Simulation summary

| formula | case | functional | length of the new aluminum–oxygen bond in the reaction product [Å] |
|---|---|---|---|
| hydroxylated α-Al₂O₃(0001) surface bearing 15.3 bridging OH per nm² | reaction O-H* + O-Al(NMe2)2* → (O)2Al(NMe2)* + HNMe2 (later ligand exchange; following O-H* + Al(NMe2)3 → O-Al(NMe2)2* + HNMe2; the grafted Al is bonded to one O and one OH of the surface), 1.37 nm² cell | r2SCAN+rVV10 | 1.74 |
| hydroxylated monoclinic ZrO2(001), with 7.5 bridging OH per nm² | reaction O-AlMeCl* + H2O → O-AlCl(OH)* + CH4 (co-reactant's ligand exchange; following O-H* + AlMe2Cl → O-AlMeCl* + CH4; the grafted Al is bonded to two O and one OH of the surface), 1.07 nm² cell | r2SCAN+rVV10 | 1.72 |